Calculated properties

Calculations on C on N's site next to O on N's site in wurtzite AlN [P63mc] (charge -1, spin 1/2, about Cs symmetry, nucleus: Al with 4 N at 1.86 to 1.91 Å, 3.11 Å from the atom with the most spin, mean of 2 alike) with DFT-HSE06 (remark: this charge is never the stable one; the isotropic part lacks core polarization) yield an isotropic ²⁷Al HFCC of 27.7 MHz and a ²⁷Al dipolar hyperfine coupling b (A∥ = a_iso + 2b) of 1.58 MHz. With r2SCAN on HSE06 geometries, we obtain for a pair made of a substitutional nitrogen impurity at the oxygen site and a substitutional fluorine impurity at the oxygen site in θ-Al2O3 [C2/m] (charge +1, spin 1/2, on the O site with 3 Al at a mean 1.83 Å and the O site with 3 Al at a mean 1.79 Å, about C1 symmetry, nucleus: Al with 3 O at 1.75 to 1.79 Å and 1 N at 1.83 Å, 1.83 Å from the atom with the most spin) (remark: the isotropic part lacks core polarization) an isotropic ²⁷Al HFCC of -35.0 MHz and a ²⁷Al dipolar hyperfine coupling b (A∥ = a_iso + 2b) of -0.65 MHz.